- wurtzite AlN (space group P63mc), Ga on Al's site next to S on N's site, charge +1, atom: Al with 3 N at 1.85 Å and 1 S at 2.26 Å, 2.3 Å from the defect: r2SCAN net Bader charge on Al in the ground state 2.40 e, change in Al Bader charge relative to the perfect crystal -0.01 e
- clean α-Al2O3(0001), surface Al atom (bonded to 3 O, and to F of the adsorbate; 0.3 Å above the adsorbate-free surface's top heavy atom; one of 3 alike) beside intact adsorbed TaF5, coverage 0.73 per nm²: r²SCAN on r²SCAN+rVV10 geometries net Bader charge of the aluminum atom in the ground state 2.49 e, Al Bader charge (core-hole state, incl. hole charge) 2.98 e, CLS_max − CLS_min for Al 2p3/2 over like atoms (initial state) 0.15 eV